Computed values

Task: estimate the vdW-DF-cx result for Cu2Al2TeSeS2 (#1).
Answer: calculated band gap 1.2 eV

Q: What does DFT (PBEsol) give for tetragonal Y$_{2}$AuCu$_{3}$ (P4mm, #99)?
A: The lowest optical phonon at the zone centre (negative if imaginary) is 49.24 cm⁻¹, the resistivity from phonons at 300 K (in the basal plane) is 17.15 μΩ cm, the resistivity from phonons at 300 K (along c) is 28.51 μΩ cm, the electron-phonon coupling constant λ is 0.295 and the electrons' mean free path at 300 K is 8.466 nm.